Computed values

With PBEsol, we obtain for Ta5W2CN6 (P3m1) a heat of formation of -0.9 eV per atom.
With HSE06, we obtain for InGa4NAs4 (Cm) a calculated lowest direct band-gap energy E_dir of 0.184 eV.
Calculations on the (010) face of TaNb2W2Mo (Cmmm) (11.4 Å thick film) with HSE06 (remark: doubtful: it includes the strain energy of another functional's geometry) yield a surface energy of 2.9 J m-2.
Calculations on a Cu_Au center (site 4 of 5) in MgAu14Al (P4/mmm) (sublattice concentration 1/28) with GAM yield a density of electronic states g(E) within roughly 0.4 eV on either side of the Fermi level of 0.319 states/eV per atom.